Simulation summary

[LAK ΔSCF on r2SCAN geometries] Ga-Zn-O in the amorphous phase (Ga:Zn at. ratio 1:5), O atom (neighbours Ga at 1.82 Å (which has 4 O), Zn at 1.97 Å (4 O), Zn at 2.04 Å (4 O), Zn at 2.07 Å (4 O)), defect-free, quenched sample 5 (remark: not checked against measurements; a learned potential made the glass): core-level O 1s binding-energy shift (relative to its element's mean in the defect-free film) = 0.43 eV